Calculated properties

La2RhGa (010) surface (P21/m), 7.8 Å thick film; r2SCAN; surface energy: 0.91 J/m²
Ca2MgO3 (Immm), S substituting for O (SO) (site 2 of 2), 1 in every 15 substituted; MS1 (remark: doubtful: it includes the strain energy of another functional's geometry); substitution energy: 2.96 eV
moly disilicide, thin (101)-oriented layer, t ≈ 12 Å, outermost Si atoms replaced with As; TM; density of states within about 0.2 eV of the Fermi level: 0.207 states/eV per atom
Pd13B2 (P-1), Ga substituting for B (GaB), 1 in every 4 substituted; OFR2 (remark: doubtful: it includes the strain energy of another functional's geometry); substitution energy: 1.08 eV
FeCo2Pt3Ni2 (P4mm); r2SCAN; lattice constant a: 2.742 Å; lattice constant c: 13.60 Å
Ti6CuTe2 (P-62m), (10-10) surface, 6.1 Å film; r2SCAN; surface energy: 1.33 J/m²
SrCa2Ga (110) surface (P4/mmm), 7.9 Å thick film; r2SCAN; surface energy: 0.50 J/m²
Au3Ag2In2 (P-1), (001) surface, 6.6 Å film; r2SCAN; work function: 3.86 eV
TaRu2RhAl2 (P4mm); r2SCAN; volume: 14.3 Å³ per atom
IrSn (P-3m1), Pb substituting for Ir (PbIr), 1 in every 18 substituted; r2SCAN; density of states within about 0.4 eV of the Fermi level: 0.405 states/eV per atom
PtV2Se6 (C2/m), neutral missing Se atom (Va_{Se}) (next to 3 V), simulation box of 27 atoms; rVV10; density of states within about 0.4 eV of the Fermi level: 0.482 states/eV per atom; spin polarisation near the Fermi level: 47.69 %; net spin moment of the cell: 7.956 μB; largest spin moment on one atom: 1.464 μB
Hf3SnO8 (P2), Bi substituting for Hf (BiHf) (site 1 of 3), 1 in every 6 substituted; r2SCAN; lattice constant a: 4.937 Å; lattice constant b: 5.751 Å; lattice constant c: 5.250 Å; mean distance from the doped site to its 6 nearest neighbours: 2.222 Å; change in volume per atom: 2.172 %
Sr3NiIrO6 (R-3c), neutral Ir interstitial, 44-atom cell; AK13; net spin moment of the cell: 11 μB; largest spin moment on one atom: 1.602 μB
cubic perovskite strontium ferrate(IV) (Pm-3m), neutral Fe-on-Sr antisite (FeSr), 35-atom supercell, referenced to the pure elements; r2SCAN; formation energy: 5.74 eV
L10 CoPt, Y substituting for Pt (YPt), 1 in every 16 substituted; PBEsol; substitution energy: 0.08 eV
Hg3Zn4Te7 (Cm), Ga substituting for Zn (GaZn) (site 3 of 4), dopant: Ga, 25%; r2SCAN+D4; calculated gap between filled and empty levels: 0.000 eV
Mg6ZnIn2 (P-62m), (10-10) surface, 21.0 Å film; r2SCAN (remark: doubtful); density of states within about 0.2 eV of the Fermi level: 0.374 states/eV per atom
Cu2HgSiSeSTe2 (Cm); PET-MAD-S 1.6 (machine-learned potential); shear modulus (Hill average): 17.42 GPa; Young's modulus (Hill average): 46.82 GPa; highest zone-centre vibration of the computed cell: 460.7 cm⁻¹; energy of mixing from Cu2HgSiS2Te2 and Cu2HgSiSe2Te2 in the Fmm2 structure: -0.755 meV/atom; Poisson's ratio (Hill average): 0.344; longitudinal speed of sound in a polycrystal: 3.459 km/s
Pt3AgCu2Al2 (Pmmm); HSE06; density of states within about 0.4 eV of the Fermi level: 0.190 states/eV per atom
W3VS4Se4 (Cm); HSE06+D3(BJ); density of states within about 0.4 eV of the Fermi level: 0.204 states/eV per atom
InAl3As2Sb2 (R3m), neutral missing Sb atom (VSb) (site 2 of 2), 32-atom supercell, referenced to the pure elements; MACE-MPA-0 (machine-learned potential); formation energy: 2.86 eV
InGaAsSb (P4mm), (110) surface, 10.8 Å film; LDA; work function: 4.43 eV
Ti4TaRu5 (110) surface (P4/mmm), 8.7 Å thick film; PBEsol; work function: 4.64 eV
MgHf3Pt2 (110) surface (Pmc21), 7.8 Å thick film; r2SCAN; surface energy: 1.96 J/m²